AuLaSb (P6_3/mmc); r2SCAN+rVV10; La 5d partial density of states at the Fermi level per eV per La atom 0.046; La 4f partial density of states at the Fermi level per eV per La atom 0.013; Au 5d partial density of states at the Fermi level per eV per Au atom 0.004; Sb 5s partial density of states at the Fermi level per eV per Sb atom 0.008; Sb 5p partial density of states at the Fermi level per eV per Sb atom 0.015
Sc3Sn2Zn4 (C2/m); r²SCAN; unscreened plasma energy of the conduction electrons 3.70 eV; minimum Drude plasma frequency over polarization directions 3.25 eV; lowest plasmon frequency 14.08 eV; solar absorptance of an opaque sample 47 %; luminous transmittance of a 10 nm thick film 26 %; hyperbolic bandwidth 0.00 eV
LiNaO2Pd (Imm2); r²SCAN; atomic volume 12 Å3/atom
NbSi2Zr2 (P4/mbm); r²SCAN; electric field gradient V_zz at Zr -2.78 ×10²¹ V/m²; Zr-site field-gradient asymmetry parameter 0.82; absolute value of the nuclear quadrupole coupling constant of zirconium 11.8 MHz; highest nuclear quadrupole resonance frequency of zirconium 3.23 MHz; electric field gradient V_zz at Nb 2.89 ×10²¹ V/m²; Nb-site field-gradient asymmetry parameter 0.00